First-principles data

At the ωB97X-D3(BJ) level, the gas-phase oxidative addition Rh(C2H4)2(acac) + CH3OH → RhH(C2H4)2(CH3O)(acac) (acac: acetylacetonate) shows an activation entropy at 298 K and 1 bar (from separated reactants, singlet path) of -164.5 J/(mol K) and a zero-point contribution to the activation enthalpy (from separated reactants, singlet path) of -5.1 kJ/mol.
At the r2SCAN level, V migration by the vacancy mechanism in RuSi [Pm-3m] (on Si's site, paired with a vacancy of Si) (remark: this method missed its lab check; the lone guest isn't fully relaxed) shows an activation energy of diffusion at a fixed vacancy concentration of 3.91 eV.